| Compound | Space group | System | Functional | Result |
|---|---|---|---|---|
| Ag₂GeS₃(1 1 0) | Cmc2₁, No. 36 | GeS₂ termination above Ag | DFT (r2SCAN) | outward relaxation of surface Ge atoms relative to the slab center -0.49 Å |
| Y₆TaO₁₂ (yttrium tantalum oxide) | R3̄, No. 148 | (0001) facet, 3 O termination above 3 O and 3 Y | DFT (r2SCAN) | γ_surf 0.9 J m-2 |